Compound	Symmetry	Case	Functional	Remark	Result
H_i defect in amorphous In-Zn oxide, cation ratio In:Zn = 1:2	-	mean over sites, Fermi level at the conduction band minimum, against ½H2	HSE06 (relaxed in HSE06)	a learned potential made the glass; not checked against measurements; some of its traps are shallow in r2SCAN, and may ionise in a larger cell	formation energy (charge -1) 0.85 eV; formation energy (charge -1, counting only the hydride at -1) 1.23 eV
a-InGaZnO (In:Ga:Zn = 5:1:6)	-	O atom (bonded to 3 In and 1 Zn; 3.55 Å from the defect) at an O vacancy (charge +2; the missing O was bonded to 2 In and 1 Zn; nearest metals Zn at 2.1 Å, In at 2.4 Å, In at 2.4 Å, Zn at 3.0 Å and In at 3.3 Å)	LAK on r²SCAN geometries	such values missed their lab check; a learned potential made the glass; includes a lasting rearrangement of the glass	quadrupole coupling C_Q of ¹⁷O -1.95 MHz
non-crystalline Al2O3 with 7.2 surface OH groups per square nanometer	-	reaction O-H* + MoCl5 → O-MoCl4* + HCl at a full inhibitor layer of methanethiol (bound by MeSH + OH* → CH3S* + H2O; 4.5 per nm²), 1.11 nm² cell	r²SCAN+rVV10	one patch of a glass that a learned potential made; the slab has a lower form	Bader charge of the reacting O atom at the transition state -1.21 e; Bader charge of the reacting H atom at the transition state 0.49 e; Bader charge of the reacting Mo atom at the transition state 2.10 e; Bader charge of the reacting Cl atom at the transition state -0.51 e
zinc-blende boron monophosphide	F-43m, no. 216	F replacing P (F_P), neutral, F relaxed off the site	PBEsol (partly with r²SCAN force constants) + T-matrix and Boltzmann transport	the same calculation in r2SCAN missed its lab check; from a small supercell, whose images affect the defect strongly	lattice thermal conductivity at 300 K (1e17 defects/cm³) 491 W/(m K); lattice thermal conductivity at 300 K (1e18 defects/cm³) 457 W/(m K); lattice thermal conductivity at 300 K (1e19 defects/cm³) 323 W/(m K); lattice thermal conductivity at 300 K (1e20 defects/cm³) 138 W/(m K); lattice thermal conductivity at 300 K (1e21 defects/cm³) 47.1 W/(m K)
α-cristobalite SiO2(101) with 4.9 Q³ silanols/nm²	-	surface O atom (bonded to Si, and to Mo of the adsorbate; 0.2 Å above the adsorbate-free surface's top heavy atom) beside the adsorbed product of the step O-H* + Mo(NtBu)2(NMe2)2 → O-Mo(NtBu)(NHtBu)(NMe2)2*, coverage 0.61 per nm²	PBEsol ΔSCF on r²SCAN+rVV10 geometries	its lab check passed, but had no case like this; the product may have lower forms	core-level O 1s binding energy (from the vacuum level of the adsorbate-free surface, calibrated to one measured line) 535.72 eV; core-level O 1s binding-energy shift (relative to the substrate's own line) -2.22 eV
a-InGaZnO (In:Ga:Zn = 3:1:1)	-	H atom (neighbours In at 1.81 Å (which has 4 O), Ga at 1.85 Å (4 O); nearest O at 2.28 and 2.51 Å) at interstitial H (charge -1; as H on metal; nearest metals In at 1.8 Å, Ga at 1.9 Å, In at 2.8 Å, In at 3.0 Å and In at 3.2 Å)	r²SCAN	such values missed their lab check, which had only other elements; a learned potential made the glass; usually not the lowest form at this charge	quadrupole coupling C_Q of ²H 0.060 MHz; field-gradient asymmetry η 0.22
BaBi3	Pm-3m, no. 221	r2SCAN structure	LAK + Boltzmann transport with a constant mean free path	not checked against measurements; without dispersion, so weakly bound layers or chains may lie too far apart; the lattice has imaginary phonons at 295 K in one or more functionals	transverse orbital magnetoresistance Δρ/ρ (averaged over three axes, with field times mean free path at 100 T nm) 2.1 %; transverse orbital magnetoresistance Δρ/ρ (averaged over three axes, with field times mean free path at 1000 T nm) 46 %; longitudinal orbital magnetoresistance Δρ/ρ (averaged over three axes, with field times mean free path at 100 T nm) 0.90 %; longitudinal orbital magnetoresistance Δρ/ρ (averaged over three axes, with field times mean free path at 1000 T nm) 16 %
elementary step *ZnCl + *H → *Zn + *HCl over Ru(0001)	-	-	r²SCAN+rVV10//rev-vdW-DF2	the same calculation in rev-vdW-DF2 missed its lab check	activation barrier from the separately adsorbed reactants 1.74 eV
NH2/NH-terminated β-Si3N4(0001) with 6.0 NH2 nm⁻² and 6.0 NH nm⁻²	-	surface N atom (bonded to H, N and 2 Si; donating an H bond to N; 1.4 Å below the adsorbate-free surface's top heavy atom) beside reacted XeF2 (split into Xe (with no bond to the surface), F (with no bond to the surface) and F (on Si)), coverage 0.67 per nm²	r²SCAN+rVV10	other products may be lower	bond length N-H 1.12 Å; bond length N-N 1.45 Å; shortest bond length N-Si 1.83 Å; longest bond length N-Si 1.84 Å; hydrogen-bond length from H to its acceptor (donated to N) 1.58 Å
gaseous IrCp(C2Me2)	-	name: (2-butyne)(cyclopentadienyl)iridium	ωB97X-D3(BJ)	-	zero-point energy 4.684 eV
thermal ALD of Al3Ti on Al-terminated Al3Ti(110) from TiCpCl3, then AlH(CH3)2	-	doses: 10 Pa for 2 s then 100 Pa for 10 s, with 5 s purges	a mean-field microkinetic model on optB88-vdW//rev-vdW-DF2 (worse than guessing on published processes)	this model missed its lab check; the model has no sink for the precursor's carbon, so any that stays limits growth; the cycles deposit an excess of the co-reactant's metal, with solid C favoured; the co-reactant alone keeps depositing its own metal	net Al growth per cycle (100 °C) 1.4 atoms/nm²; net Ti growth per cycle (100 °C) 0.00 atoms/nm²; net Al growth per cycle (200 °C) 750 atoms/nm²; net Ti growth per cycle (200 °C) 0.00 atoms/nm²; net Al growth per cycle (300 °C) 50000 atoms/nm²; net Ti growth per cycle (300 °C) 0.00 atoms/nm²
atomic bromine adsorbed on Al-terminated Al3Ta(110)	-	-	r²SCAN+rVV10//rev-vdW-DF2	the same calculation in rev-vdW-DF2 missed its lab check	adsorption energy (negative if bound) -3.46 eV; formation energy (against HBr(g) and H2(g)) -1.77 eV